Computed values

Calculations on adsorbed Se atom (Se_ad) on free-standing monolayer 1T-SnSe2 with r2SCAN+rVV10 yield a most stable charge state for EF at midgap of 0.00 e.

With harmonic transition-state theory on RPBE//rev-vdW-DF2, we obtain for CH3C(CH3)NH(ads) → CH3C(CH3)N(ads) + H(ads) on Si-terminated TaSi2(10-12) (remark: the surface itself rearranges) a log₁₀ of the forward rate constant kf (s⁻¹) at 200 °C of 3.4, a log₁₀ of the forward rate constant kf (s⁻¹) at 300 °C of 5.2, a log₁₀ of the forward rate constant kf (s⁻¹) at 400 °C of 6.5, a log10 of the reverse rate constant in s⁻¹ at 300 °C, per site at unit coverages of -1.9 and a log10 of the reactive sticking coefficient at 300 °C of -9.1.

Calculations on the aqueous-phase reaction between NH2OH and Si(OH)(OSiH3)3 forming Si(ONH2)(OSiH3)3 and H2O (1 mol dm⁻³ in pure water, undissociated forms, no explicit solvent) with ωB97M-V/C-PCM//B3LYP-D4 (remark: checked against only a few measurements) yield a ΔrG(25 °C) of 15.2 kJ mol⁻¹.

With CCSD(T)//ωB97X-D3(BJ), we obtain for the gas-phase dissociative electron attachment e⁻ + SiCl2(OH)2 → SiCl(OH)2 + Cl⁻ (remark: not checked against measurements) a thermochemical reaction threshold ΔE(0 K) of 1.41 eV.